First-principles data

4H-SiC(0001) surface with every top-layer Si capped by one H, after 1.0 H per nm² are exchanged for Br, surface area of 0.98 nm² per cell; r2SCAN+rVV10 (remark: on the hexagonally stacked one of this polytype's two terraces); mean Bader charge (added Br bonded to 1 Si): -0.71 e; mean Br-Si bond length (added Br bonded to 1 Si): 2.246 Å
reconstruction of the clean β-phase Si₃N₄ (0001) face, with 0.7 N removed per nm² and 3 Br put in place of each, surface area of 1.50 nm² per cell; r2SCAN+rVV10 (remark: a rebuilt layer, which a real surface needn't reach); mean Bader charge (added Br bonded to 1 Si): -0.72 e; mean Br-Si bond length (added Br bonded to 1 Si): 2.195 Å
initially bare (110) surface of rutile TiO₂ after exchanging 5.2 oxygen atoms per square nanometer for 2 bromine atoms apiece, surface area of 1.15 nm² per cell; r2SCAN+rVV10 (remark: a rebuilt layer, which a real surface needn't reach; sensitive to the slab's thickness); mean Bader charge (added Br bonded to 2 Ti): -0.53 e; mean Br-Ti bond length (added Br bonded to 2 Ti): 2.589 Å
Ag(111) + 13.9 S/nm² (adsorbed on the bare surface), surface area of 0.86 nm² per cell; r2SCAN+rVV10 (remark: a rebuilt layer, which a real surface needn't reach); mean Bader charge (added S bonded to 5 Ag, with at least one of those over 0.6 Å above it): -0.70 e; mean S-Ag bond length (added S bonded to 5 Ag, with at least one of those over 0.6 Å above it): 2.583 Å
CoSi₂(111) with an Si-Co-Si surface trilayer, originally bare, with an adsorbed Cl density of 16.4 atoms nm⁻², surface area of 1.10 nm² per cell; r2SCAN+rVV10 (remark: a rebuilt layer, which a real surface needn't reach; r2SCAN+rVV10's magnetism here may be an artefact); mean Bader charge (added Cl bonded to 1 Si): -0.75 e; mean Cl-Si bond length (added Cl bonded to 1 Si): 2.054 Å
AlN(0001) with a 3:4 F:top-layer Al ratio, after substitution of 1.0 N nm⁻² by 3 F apiece, surface area of 1.00 nm² per cell; r2SCAN+rVV10 (remark: a rebuilt layer, which a real surface needn't reach; the polar slab has an unscreened field); mean Bader charge (added F bonded to 1 Al): -0.88 e; mean F-Al bond length (added F bonded to 1 Al): 1.661 Å
previously adsorbate-free (110) face of rutile-structure GeO₂ loaded with 2.8 HCl per square nanometer, surface area of 1.07 nm² per cell; r2SCAN+rVV10 (remark: sensitive to the slab's thickness); mean Bader charge (added Cl bonded to 1 Ge): -0.58 e; mean Cl-Ge bond length (added Cl bonded to 1 Ge): 2.243 Å
initially bare hexagonal La₂O₃(0001) after adsorption of 3.3 HF per nm², surface area of 1.20 nm² per cell; r2SCAN+rVV10 (remark: a rebuilt layer, which a real surface needn't reach); mean Bader charge (added F bonded to 4 La, with at least one of those over 0.6 Å above it): -0.83 e; mean F-La bond length (added F bonded to 4 La, with at least one of those over 0.6 Å above it): 2.557 Å
GaN(101̄0) with one OH on each top Ga and one H on each top N, after 4.1 OH per nm² are replaced by F, surface area of 0.99 nm² per cell; r2SCAN+rVV10; mean Bader charge (added F bonded to 1 Ga): -0.75 e; mean F-Ga bond length (added F bonded to 1 Ga): 1.775 Å
initially bare RuAl(110), after adsorbing 12.0 O per nm², 1.00 nm² cell; r2SCAN+rVV10 (remark: a rebuilt layer, which a real surface needn't reach; r2SCAN+rVV10's magnetism here may be an artefact); mean Bader charge (added O bonded to 3 Al, with at least one of those over 0.6 Å above it): -1.76 e; mean O-Al bond length (added O bonded to 3 Al, with at least one of those over 0.6 Å above it): 1.820 Å
initially clean α-Al₂O₃(11̄02) surface with 6.6 O atoms per nm² each replaced by 2 Br, surface area of 1.22 nm² per cell; r2SCAN+rVV10 (remark: a rebuilt layer, which a real surface needn't reach); mean Bader charge (added Br bonded to 1 Al): -0.78 e; mean Br-Al bond length (added Br bonded to 1 Al): 2.251 Å
HF-dosed hydroxylated m-ZrO₂(001), 7.5 bridging OH/nm² before dosing and 3.7 HF/nm² adsorbed, surface area of 1.07 nm² per cell; r2SCAN+rVV10; mean Bader charge (added F bonded to 1 Zr): -0.76 e; mean F-Zr bond length (added F bonded to 1 Zr): 1.999 Å
initially clean TiO₂-ended tetragonal SrTiO₃(001) slab in which 0.8 O nm⁻² have each been replaced by 2 Br, surface area of 1.21 nm² per cell; r2SCAN+rVV10; mean Bader charge (added Br bonded to 1 Ti): -0.58 e; mean Br-Ti bond length (added Br bonded to 1 Ti): 2.412 Å
(2×1) Ge(100) with H on every dimer atom, one each, plus 2.3 adsorbed HF per nm², surface area of 1.28 nm² per cell; r2SCAN+rVV10 (remark: a rebuilt layer, which a real surface needn't reach); mean Bader charge (added H bonded to 1 Ge): -0.31 e; mean H-Ge bond length (added H bonded to 1 Ge): 1.536 Å
clean Si₀.₅Ge₀.₅(100)-p(2×2) with asymmetric dimers after uptake of 3.3 H/nm², surface area of 1.23 nm² per cell; r2SCAN+rVV10 (remark: one random arrangement of the alloy); mean Bader charge (added H bonded to 1 Ge): -0.30 e; mean H-Ge bond length (added H bonded to 1 Ge): 1.536 Å
initially bare diamond(100), with symmetric dimers (2×1), after adsorbing 15.8 HF per nm², surface area of 1.01 nm² per cell; r2SCAN+rVV10 (remark: r2SCAN+rVV10's magnetism here may be an artefact); mean Bader charge (added F bonded to 1 H): -0.76 e; mean F-H bond length (added F bonded to 1 H): 0.958 Å
initially bare Ir(111), after adsorbing 5.2 O per nm², 0.76 nm² cell; r2SCAN+rVV10; mean Bader charge (added O bonded to 3 Ir, in an fcc hollow): -0.80 e; mean O-Ir bond length (added O bonded to 3 Ir, in an fcc hollow): 2.040 Å